First-principles data

DFT-PBEsol gives the band of the rock of CH3 bonded to Si (the highest in wavenumber of 3 such; 3 modes per cell) at the reacting site before the step O-SiMe3* + Si2Cl6 → O-Si(SiCl3)Cl2* + SiMe3Cl (earlier: SiMe3(NMe2) binds at O-H and loses NMe2 as HNMe2; SiCl3 = trichlorosilyl) on Q³ α-cristobalite SiO2(101) surface (4.9 SiOH nm⁻²) (in-plane cell area of 1.6 nm²) (remark: not checked against measurements) an absolute IR intensity A per cell (E-field perpendicular to the surface) of 37 km/mol.